Simulation summary

amorphous Zn2SiO4 network, reaction Si-O + H2 → Si-H + H-O of one molecule with one Si-O bond, in the reacted configuration of a chosen 1.68 Å Si–O bond whose attacked Si is bonded to 4 O and whose leaving O is bonded to 1 Si and 3 Zn at 87°, 108° and 108° to it
functional: r2SCAN+rVV10
remark: a learned potential made the glass; other bonds change too; reducing the cations instead may be far more favourable
net charge on the attacked Si by Bader partitioning: 3.12 e
QTAIM charge of the leaving O atom: -1.26 e
net Bader charge on the reacting molecule's attacking H: -0.67 e
Bader charge of the transferred hydrogen: 0.62 e

hydrogenated amorphous silicon, with 10% H (modelled as H12Si108), reaction Si-H + HBr → Si-Br + H2 of one molecule with one Si-H bond, at one 1.49 Å bond picked for a low transition state, with the attacked Si bonded to H at 1.49, Si at 2.37, Si at 2.42 and Si at 2.48 Å, and the leaving H to 1 Si, in the product
functional: r2SCAN+rVV10
remark: a learned potential made the glass
net charge on the attacked Si by Bader partitioning: 0.54 e
net Bader charge on the reacting molecule's Br: -0.66 e

amorphous MgSiO3 network, reaction Si-O + HCl → Si-Cl + H-O of one molecule with one Si-O bond, FS, typical bond of 1.62 Å, Si bonded to 4 O, leaving O to 1 Si and 2 Mg at 97° and 129° to it
functional: r2SCAN+rVV10
remark: a learned potential made the glass; other bonds change too; the molecule splits at another bond first
net charge on the attacked Si by Bader partitioning: 3.18 e
QTAIM charge of the leaving O atom: -1.44 e
net Bader charge on the reacting molecule's Cl: -0.80 e
Bader charge of the transferred hydrogen: 0.60 e

a-SiOCN containing 11 at.% H (Si40O40N18C10H14 cell), reaction Si-C + CH3OH → Si-OCH3 + H-C of one molecule with one Si-C bond, initial state with the molecule beside one typical 1.84 Å bond, which joins the target Si (neighbors: 1 O, 3 C) to the leaving C (neighbors: 2 H, 2 Si, angles to this bond 105°, 109° and 114°)
functional: r2SCAN+rVV10
remark: the glass is a bond-switching model
net charge on the attacked Si by Bader partitioning: 2.88 e
QTAIM charge of the leaving C atom: -1.47 e
net Bader charge on the reacting molecule's O: -1.18 e
Bader charge of the transferred hydrogen: 0.62 e

amorphous SiO2 network averaging 1/6 OH group per Si atom (model stoichiometry Si36O75H6), reaction Si-OH + HBr → Si-Br + H2O of one molecule with one Si-OH bond, at one 1.61 Å bond picked as typical, with the attacked Si bonded to 4 O, and the leaving O to 1 H and 1 Si at an angle of 125° to the bond, in the product
functional: r2SCAN+rVV10
remark: the glass is a bond-switching model
net charge on the attacked Si by Bader partitioning: 3.15 e
net Bader charge on the reacting molecule's Br: -0.70 e

Si22C22O33H66 supercell representing low-k OSG (SiCOH) with one terminal methyl per Si, reaction Si-CH3 + CH3OH → Si-OCH3 + CH4 of one molecule with one Si-CH3 bond, at one 1.85 Å bond picked for a low product, with the attacked Si bonded to 3 O and 1 C, and the leaving C to 3 H and 1 Si at angles of 111°, 111° and 112° to the bond, before the molecule comes
functional: r2SCAN+rVV10
remark: the glass is a bond-switching model
net charge on the attacked Si by Bader partitioning: 3.16 e
QTAIM charge of the leaving C atom: -0.77 e

carbon-doped oxide (SiCOH) with one CH3 for every three Si (amorphous Si30C10O55H30 model), reaction Si-O + HBr → Si-Br + H-O of one molecule with one Si-O bond, at one 1.63 Å bond picked for a low product, with the attacked Si bonded to 3 O and 1 C, and the leaving O to 2 Si at an angle of 151° to the bond, at the transition state
functional: r2SCAN+rVV10
remark: the glass is a bond-switching model
net charge on the attacked Si by Bader partitioning: 2.97 e
QTAIM charge of the leaving O atom: -1.54 e
net Bader charge on the reacting molecule's Br: -0.63 e
Bader charge of the transferred hydrogen: 0.64 e

hydrogenated amorphous silicon carbonitride (SiCN:H) with 21% H (modelled as Si46N32C26H28), reaction Si-H + H2 → Si-H + H2 of one molecule with one Si-H bond, at one 1.46 Å bond picked as typical, with the attacked Si bonded to 1 H and 3 N, and the leaving H to 1 Si, at the transition state
functional: r2SCAN+rVV10
remark: the glass is a bond-switching model; other bonds change too
net charge on the attacked Si by Bader partitioning: 3.04 e
QTAIM charge of the leaving H atom: -0.36 e
net Bader charge on the reacting molecule's attacking H: -0.53 e
Bader charge of the transferred hydrogen: 0.11 e